Calculations on a (010)-oriented HfTi₂N₂ surface (Immm) (t_film = 8.2 Å) with HSE (remark: doubtful: it includes the strain energy of another functional's geometry) yield a surface energy of 1.95 J/m².